1. Hf$_{3}$Se$_{4}$ (C2/m, monoclinic), (110) slab, t$_{film}$ = 13.7 Å: HSE (remark: doubtful: it includes the strain energy of another functional's geometry) specific surface energy 0.76 J m⁻²
2. InAlSb$_{2}$ (R3m, rhombohedral), neutral In antisite on the Al site (In$_{\mathrm{Al}}$) (site 1 of 2), cell size N$_{atoms}$ = 32: vdW-DF2 calculated widest gap in the density of states around E$_{F}$ 0.201 eV, calculated highest occupied to lowest unoccupied eigenvalue gap 0.201 eV
3. BaAg2SiSTe3 (Cm), B substituting for Si, 1 in 4: optB88-vdW (remark: doubtful: it includes the strain energy of another functional's geometry) substitutional energy 1.06 eV
4. ZrTiB$_{4}$ (P6/mmm, hexagonal), Nb-on-Ti substitution (Nb$_{\mathrm{Ti}}$), 25% Nb substitution: PBEsol+DMFT highest long-lived on-site d-electron moment in the paramagnetic (PM) phase 0.000 Bohr magnetons, largest instantaneous d-electron local moment 1.671 Bohr magnetons
5. K$_{2}$AgBi (Cmcm, orthorhombic): r²SCAN lattice constant a 10.63 Å, cell parameter along the b axis 8.491 Å, lattice parameter c 6.360 Å
6. PtPdIn (C2/m, monoclinic), neutral Pt vacancy (V$_{\mathrm{Pt}}$) (next to 6 In, 4 Pd and 2 Pt), cell size N$_{atoms}$ = 36: r²SCAN mean outward NN displacement Δr around the defect -0.026 Å, displacement d$_{max}$ of the most displaced host atom 0.068 Å
7. MoW$_{3}$Pt$_{8}$ (Immm, orthorhombic): r²SCAN formation energy from the elements -0.16 eV atom⁻¹
8. HfO$_{2}$ (Pbcn, orthorhombic), (100) slab, t$_{film}$ = 9.8 Å: TASK calculated energy band gap 5.84 eV [experiment: bulk HfO2 (phase not stated): band gap = 5.65 eV (300 K)]
9. Al$_{4}$PAsSb$_{2}$ (Amm2, orthorhombic), neutral Al antisite on the Sb site (Al$_{\mathrm{Sb}}$), 48-atom supercell, referenced to the pure elements: r²SCAN (remark: doubtful) formation energy 2.64 eV
10. BiInSb$_{2}$Se$_{6}$ (Cm, monoclinic): r2SCAN+D4 (remark: doubtful) reciprocal of the direction-averaged inverse hole effective mass 0.603 m_e
11. MoInO$_{4}$ (P2$_{1}$/c, monoclinic): r²SCAN maximum site-projected spin moment 0.591 Bohr magnetons
12. lithium azide (LiN$_{3}$), (010) slab, t$_{film}$ = 9.9 Å: TASK conduction band minimum below the vacuum level 0.93 eV
13. MgRh$_{2}$Bi$_{4}$ (R-3m, rhombohedral), (10-11) slab, t$_{film}$ = 7.7 Å: GGA-PBEsol specific surface energy 0.73 J m⁻²
14. RhAuIn$_{4}$ (P4/mmm, tetragonal), (101) slab, t$_{film}$ = 3.7 Å: BLYP vacuum work function 3.40 eV
15. TaNbMoP$_{3}$ (Amm2, orthorhombic), neutral P vacancy (V$_{\mathrm{P}}$) (next to 2 Nb and 4 Ta), 30-atom supercell, referenced to the pure elements: PET-OMat-S (machine-learned potential) formation energy 4.12 eV
16. ZrRuIrAl (F-43m, cubic), Co-on-Ru substitution (Co$_{\mathrm{Ru}}$), 1/8 substitution: AM05 calculated highest occupied to lowest unoccupied eigenvalue gap 0.000 eV